DFT results

At the r²SCAN+rVV10 level, pyrrole adsorbed on amorphous SiO2 with 4.1 F per nm² (0.69 intact molecules per nm²) (remark: one small patch, and a learned potential made the glass; the surface is metastable, as it has a lower form) shows a shortest nonbonded distance from adsorbate H to surface F of 2.38 Å. At the harmonic transition-state theory on optB88-vdW//rev-vdW-DF2 level, the reaction MoCp2* + O* → Mo(cyclo[CCHCHCHCH])(Cp)* + OH* on Mo(111) (remark: the same calculation in rev-vdW-DF2 missed its lab check on barriers; a lower minimum than the products' lies just after the saddle) shows a log10 of the backward rate constant in s⁻¹ (300 °C, per site at unit coverages) of 7.8. According to transition-state theory on r²SCAN-D4//PBE0-D3(BJ), the gas-phase reaction Rh(EtCp)(CO)2 + H2 → RhH(CO)2 + EtCpH (remark: not checked against measurements; the saddle lies below the separated products; oxidative addition wasn't searched) has a log10 of the rate per molecule in s⁻¹ under 100 Pa of the co-reactant (200 °C) of -11.0, a log10 of the rate per molecule in s⁻¹ under 100 Pa of the co-reactant (300 °C) of -8.4 and a log10 of the rate per molecule in s⁻¹ under 100 Pa of the co-reactant (400 °C) of -6.6. At the r2SCAN level, the 11 non-hydroxyl O atoms (those within 4 Å of the defect) at interstitial H (charge +1; as a hydroxyl; nearest metals Ga at 2.5 Å, Ga at 2.6 Å, In at 2.6 Å, Ga at 2.9 Å and Zn at 3.1 Å) in amorphous InGaZnO4 (remark: not checked against measurements; a learned potential made the glass; without the cell's charged background, about 0.2 eV higher per unit of positive charge) shows a mean initial-state O 1s binding-energy shift (relative to the same atoms without the defect) of 0.18 eV.